Crystal & Symmetry & Case & Method & Remark & Result \\
\hline
AlAs & F-43m & As-site S in the core of the 90° As-core Shockley partial, Burgers vector 1/6⟨112⟩, line along ⟨110⟩, glide plane (111), core structure: glide set, with the double-period reconstruction, one defect per 16.1 Å of line & HSE06 on r2SCAN geometries & the same calculation in r2SCAN missed its lab check in Si; includes the potential of a charged line, which depends on the cell & binding energy to the dislocation (positive if they attract, Fermi level at mid-gap, charge -1 at the core and +1 in the bulk) 0.83 eV; binding energy to the dislocation (positive if they attract, charge +1) 0.07 eV \\
SiC & F-43m & interstitial Si at the C core of the 90° Shockley partial, Burgers vector 1/6⟨112⟩, line along ⟨110⟩, glide plane (111), core structure: glide set, with the double-period reconstruction, one defect per 12.3 Å of line & HSE06 on r2SCAN geometries & the same calculation in r2SCAN missed its lab check in Si; an electronic state is unsure & binding energy to the dislocation (positive if they attract, Fermi level 0.55 eV above the valence band) 4.25 eV; binding energy to the dislocation (positive if they attract, Fermi level 2.23 eV above the valence band) 6.56 eV \\
Si & Fd-3m & interstitial Pd at the Lomer edge dislocation, Burgers vector 1/2⟨110⟩, line along ⟨110⟩, glide plane (001), core structure: 5/7 ring, one defect per 15.4 Å of line & DFT (r2SCAN) & this method missed its lab check; the crystal between the cell's cores is strongly sheared & binding energy to the dislocation (positive if they attract, Fermi level 0.21 eV above the valence band) 0.95 eV; binding energy to the dislocation (positive if they attract, Fermi level 0.54 eV above the valence band) 0.95 eV \\
AsGa & F-43m & As-site Bi in the core of the 90° As-core Shockley partial, Burgers vector 1/6⟨112⟩, line along ⟨110⟩, glide plane (111), core structure: glide set, with the double-period reconstruction, one defect per 16.0 Å of line & HSE06 on r2SCAN geometries & the same calculation in r2SCAN missed its lab check in Si & binding energy to the dislocation (positive if they attract, charge 0) 0.52 eV \\
Ge & Fd-3m & Ge-site Te impurity at the 30-degree Shockley partial dislocation, Burgers vector 1/6⟨112⟩, line along ⟨110⟩, glide plane (111), core structure: glide set, with its core atoms paired along the line, one defect per 16.1 Å of line & HSE06 on r2SCAN geometries & the same calculation in r2SCAN missed its lab check in Si; an electronic state is unsure & binding energy to the dislocation (positive if they attract, Fermi level at mid-gap, charge 0 at the core and +2 in the bulk) 0.76 eV; binding energy to the dislocation (positive if they attract, charge +2) 0.35 eV \\